Simulation summary

Q: What does DFT (r2SCAN) give for Mn₂Co₂NiPtGa₂ (P4̄m2)?
A: The real part of the dielectric function at 633 nm is 10 and the ε2 at 633 nm is 19.